r2SCAN predicts that SnGe4O9 in C2 (remark: elastically unstable) has a stiffness matrix element C11 of 158 GPa, a stiffness matrix element C12 of 55.2 GPa, a stiffness matrix element C13 of 86.0 GPa, a stiffness matrix element C22 of 137 GPa, a stiffness matrix element C23 of 73.6 GPa and a stiffness matrix element C33 of 237 GPa.

r2SCAN gives ScIr4Ga3 in P4/mmm a CIELAB lightness L* of 74, a color coordinate a* of 0.00, a CIE b* of -2 and a CIELAB chroma of 2.

r2SCAN predicts that ZnPt3O6 in Cmmm has an effective mass of holes in the c direction of 0.27 m₀, a m*_h,b of 29 m₀ and a hole effective mass along a of 30 m₀.

r2SCAN predicts that W2Cr in Cmcm has a ⟨V_Bader⟩(W) of 16.3 Å3 and a ⟨V_Bader⟩(Cr) of 10.9 Å3.

r2SCAN gives Eu2PdH4 in Pnma a B/G ratio of 1.90, a longitudinal sound velocity v_L of 3.59 km/s, a transverse sound velocity of 2.00 km/s, a v_m of 2.23 km/s, a Debye temperature of 278 K and a glass limit of κ_lat of 0.74 W m⁻¹ K⁻¹.

r²SCAN+U predicts that Ni2Fe3W(PO4)6 in R3 has a B/G ratio of 2.45, a longitudinal sound velocity v_L of 7.50 km/s, a transverse sound velocity of 3.86 km/s, a v_m of 4.32 km/s, a Debye temperature of 561 K and a glass limit of κ_lat of 1.6 W m⁻¹ K⁻¹.

r²SCAN + spin-orbit coupling gives Na2MgSiO4 in Pc a valence-band spin-splitting energy of 0.00 meV and a SOC-induced conduction-band spin splitting of 0.00 meV.

HSE06 gives Cs2Te5 in Cmcm a theoretical smallest valence-to-conduction band separation at the same k-point of 0.91 eV, a theoretical band gap including spin-orbit coupling of 0.82 eV and a theoretical E_g^dir (with SOC) of 0.82 eV.

HSE06 predicts that NaTlRhF6 in P42nm has a theoretical band-gap energy of 0.00 eV.

r2SCAN gives Sr2PN3 in Cmce a B/G ratio of 1.71, a longitudinal sound velocity v_L of 6.46 km/s, a transverse sound velocity of 3.71 km/s, a v_m of 4.12 km/s, a Debye temperature of 503 K and a glass limit of κ_lat of 1.3 W m⁻¹ K⁻¹.

Experimentally, CeNi2 (Fd-3m) has a Debye temperature of 227 K. r2SCAN predicts that C15 CeNi2 (remark: metallic, and in good metals electrons carry most of the heat) has a B/G ratio of 3.04, a longitudinal sound velocity v_L of 4.51 km/s, a transverse sound velocity of 2.16 km/s, a v_m of 2.43 km/s, a Debye temperature of 293 K and a glass limit of κ_lat of 0.81 W m⁻¹ K⁻¹.

r2SCAN gives RuOF in P21/c an average volume per atom of 11.0 Å³ per atom.